Calculated properties

Calculations on ordered Cs2Rb0.5K0.5Sb in P-62m, #189 with HSE06 yield a calculated direct gap E_g,dir of 0.837 eV.
With HISS, we obtain for Hf2Cu2AlSiAs2 in P-4m2 a density of electronic states g(E) within roughly 0.2 eV on either side of the Fermi level of 0.162 states/eV per atom.